Computed values

formula	space group	theory	result
beryllium hypophosphite (Be(H₂PO₂)₂)	P4₁2₁2, tetragonal	r²SCAN+rVV10	electron DOS mass mde 3.8 m_e; Nc at 300 K 1.8e+20 cm⁻³; gap to the next-higher conduction band 0.00 eV; valence-band hole effective mass 3.6 m_e; hole DOS mass mdh 5.8 m_e; effective density of states in the valence band at 300 K 3.5e+20 cm⁻³
CoV2O6	P21/c	r²SCAN+U	electron DOS mass mde 8.1 m_e; Nc at 300 K 5.8e+20 cm⁻³; spacing of the two lowest conduction bands in the spin channel of the CBM 0.00 eV; valence-band hole effective mass 6.0 m_e; hole DOS mass mdh 11 m_e; effective density of states in the valence band at 300 K 8.7e+20 cm⁻³